Formula  Space group  Functional  G-modulus [GPa]  Modulus of elasticity [GPa]  Lateral contraction ratio ν  Density [g cm⁻³]  Bulk modulus of elasticity [GPa]  Universal anisotropy index A^U  measured
triclinic C14H20O4  P-1, No. 2  r²SCAN+rVV10  7.7  20.0  0.30  1.49  16.5  2.6  -
hexagonal AgCaP  P-62m, No. 189  DFT-r2SCAN  44.9  112  0.25  4.98  73.1  0.00  -
monoclinic ZnMg2S3  Cc, No. 9  DFT-r2SCAN  24.6  65.5  0.33  2.69  65.4  1.2  -
HfZr2Pd  P4/mmm  DFT-r2SCAN  47.3  126  0.33  9.49  121  1.7  -
ScRuPdGa  F-43m  DFT-r2SCAN  75.7  197  0.30  8.85  168  0.09  -
tetragonal Mo4UNa4O16  I4_1/a, No. 88  r²SCAN+U  19.5  51.5  0.32  4.25  47.2  0.28  -
tetragonal Rh2FeMgC  P4/mmm, No. 123  DFT-r2SCAN  84.7  221  0.31  7.78  188  0.53  -
HfZr2As2  P4/mbm  DFT-r2SCAN  71.4  182  0.28  8.85  137  0.44  -
orthorhombic IrLa4Si3  Pmm2, No. 25  DFT-r2SCAN  25.3  67.7  0.34  6.74  68.4  0.87  -
tetragonal Cu4Ca2SbAs3  P-4m2, No. 115  DFT-r2SCAN  33.9  89.4  0.32  6.09  82.9  0.10  -
Hf3Ti3CoAs2  P-62m  DFT-r2SCAN  85.6  216  0.26  9.66  151  0.40  -
monoclinic Sr2As2O7 (strontium diarsenate)  C2/m, No. 12  DFT-r2SCAN  27.3  72.9  0.34  4.06  72.6  3.6  -
monoclinic V2CoAg2S6  C2/m, No. 12  DFT-r2SCAN  19.6  53.2  0.36  4.44  55.3  15  -
tetragonal AuCuHf2  P4mm, No. 99  DFT-r2SCAN  60.4  159  0.32  14.2  144  0.46  -
cubic EuLiH3  Pm-3m, No. 221  DFT-r2SCAN  52.5  116  0.10  5.22  48.7  0.00  -
Zn3As2O6  P21/c  DFT-r2SCAN  17.5  44.6  0.27  4.33  31.4  0.91  Zn3As2O6 (reinerite, Pbam): density = 4.27 g/cm³ (specific gravity)